First-principles data

formula & symmetry & functional & result \\
\hline
Ta-Nb-Al compound Ta$_{14}$NbAl & Cmmm, no. 65 & DFT (r2SCAN) & magnitude of the Al quadrupole coupling constant 0.798 MHz; highest Al NQR frequency 0.237 MHz \\
lanthanum copper magnesium sulfide LaCuMg$_{2}$S$_{4}$ & Cmcm, no. 63 & DFT (r2SCAN) & magnitude of the Cu quadrupole coupling constant 5.78 MHz; highest Cu NQR frequency 3.07 MHz; electric field gradient V$_{zz}$ at Mg 0.32 ×10²¹ V/m²; asymmetry parameter of the electric field gradient at Mg 0.43; magnitude of the Mg quadrupole coupling constant 1.53 MHz; highest Mg NQR frequency 0.444 MHz \\